DFT results

formula & symmetry & method & average volume per atom [Å^3/atom] \\
\hline
L10 CrPt & P4/mmm, #123 & DFT-r2SCAN & 14 \\